First-principles data

rev-vdW-DF2//r2SCAN+rVV10 predicts that the reaction Si(OH)(OtBu)3 → Si(OtBu)3* + OH* (Si(OH)(OtBu)3 = tris(tert-butoxy)(hydroxy)silane) at a full inhibitor layer of (dimethylamino)trimethylsilane (bound by SiMe3(NMe2) → SiC5H14N* + ½ H2; 2.0 per nm²) on clean tungsten (110) surface (1.48 nm² supercell) (remark: not checked against measurements; a product has no bond to the surface, and might desorb; other bonds change too) has a ΔE_rxn (separated reactants → adsorbed products) of -0.40 eV.
rev-vdW-DF2//r2SCAN+rVV10 predicts that the reaction Ru(dmpd)* + H2 → RuH(dmpd)* + H* (with that H on an atom that held the fragment) on a-HfO2:OH (6.7 per nm²) with O-Ru(dmpd)* from the O-H* + Ru(dmpd)2 → O-Ru(dmpd)* + Hdmpd step (1.19 nm² supercell) (remark: not checked against measurements; one patch of a glass that a learned potential made; the precursor's own reaction is doubtful; the product is barely a minimum) has a ΔE_rxn (separated reactants → adsorbed products) of 0.60 eV.
transition-state theory on optB88-vdW//r2SCAN+rVV10 predicts that the reaction Ru(tmm)(CO)3 → Ru(tmm)(CO)2* + CO* (Ru(tmm)(CO)3 = tricarbonyl(trimethylenemethane)ruthenium) at a full inhibitor layer of butyltrihydroxysilane (bound by Si(nBu)(OH)3 → SiC4H11O3* + ½ H2; 5.1 per nm²), less one molecule per cell, on clean ruthenium (0001) surface (1.57 nm² supercell, gas pressure 10 Pa) (remark: not checked against measurements; from a constrained structure, not a true saddle; the reference layer relaxed to a lower form; the top may be a constrained point on the way into the layer; with estimated vibrations) has a log10 of the forward rate constant from the adsorbed state (s⁻¹) at 250 °C of -1.4.
transition-state theory on optB88-vdW//r2SCAN+rVV10 predicts that the reaction [C2H4S2]H* + Hf(NMe2)4 → [C2H4S2]Hf(NMe2)3* + HNMe2 (Hf(NMe2)4 = tetrakis(dimethylamido)hafnium) at a full inhibitor layer of 1,2-ethanedithiol (bound by ethanedithiol + NH2* → C2H5S2* + NH3; 3.4 per nm²) on amorphous Si3N4 surface with 4.3 NH2 nm⁻² and 4.3 NH nm⁻² (1.16 nm² supercell, gas pressure 10 Pa) (remark: not checked against measurements; its edge-sharing tetrahedra may be unusually reactive; one patch of a glass that a learned potential made; the reference layer relaxed to a lower form; the slab has a lower form; with estimated vibrations) has an Arrhenius activation energy for desorption of the gaseous product at 250 °C of 0.72 eV and a log10 of the first-order rate constant for desorption of the gaseous product in s⁻¹ at 250 °C of 12.0.
RPBE//r2SCAN+rVV10 gives the reaction C2H5S* → C2H4 + S* + H* at a full inhibitor layer of diethyl sulfide (bound by Et2S → C2H5S* + C2H5*; 2.2 per nm²) on bare TiN(100) slab (1.78 nm² supercell) (remark: r2SCAN+rVV10 missed its lab check on layers' densities and losses) an activation energy of 1.97 eV, an energy change of reaction, with the products still adsorbed of 1.54 eV, a reaction energy to the separated products of 0.96 eV and a byproduct desorption energy, E_des of -0.58 eV.
transition-state theory on r2SCAN+rVV10 gives the reaction N-H* + Ru(tmm)(CO)3 → N-Ru(CO)3(tmm·H)* (Ru(tmm)(CO)3 = tricarbonyl(trimethylenemethane)ruthenium) on NH2-covered SiO2(101) in the α-cristobalite phase with an areal density of 4.9 NH2/nm² (1.63 nm² supercell, gas pressure 10 Pa) (remark: this method missed its lab check on sticking probabilities; a lower path may exist; the product can fall back, so it assumes a further step that takes 1 s; the slab has a lower form; the surface is metastable, as it has a lower form; with estimated vibrations) a log10 of the net rate per site in s⁻¹ at 150 °C, ignoring competing reactions of -10.9, a log10 of the net rate per site in s⁻¹ at 250 °C, ignoring competing reactions of -11.4, a log10 of the net rate per site in s⁻¹ at 350 °C, ignoring competing reactions of -11.8 and a log10 of the net rate per site in s⁻¹ at 450 °C, ignoring competing reactions of -12.1.
transition-state theory on HSE06-D3(BJ)//r2SCAN+rVV10 predicts that methoxo(methyl)bis(methylcyclopentadienyl)hafnium adsorbed on silicon (100)-(2×1) surface in which every dimer carries one NH2 group and one hydrogen atom (NH2 always on the same side of the row) (1.18 nm² supercell, gas pressure 10 Pa) (remark: not checked against measurements; crowded by its periodic images) has a lg θeq for molecular adsorption at 250 °C, with no reactions considered of -7.7.
transition-state theory on HSE06-D3(BJ)//r2SCAN+rVV10 predicts that MoCl5 adsorbed on a full inhibitor layer of 3-hexyne (bound by hexyne + H* → C6H11*; 2.8 per nm²), less one molecule per cell, on (0001) surface of wurtzite CoO bearing 5.7 bridging OH groups per square nanometre, representing cobalt native oxide (1.40 nm² supercell) (remark: not checked against measurements; with estimated vibrations) has an Arrhenius activation energy of molecular desorption at 400 °C of 2.42 eV, a log10 of the molecular desorption rate constant in s⁻¹ at 250 °C of -5.6, a log10 of the molecular desorption rate constant in s⁻¹ at 400 °C of -0.4 and a log10 of the molecular desorption rate constant in s⁻¹ at 550 °C of 2.9.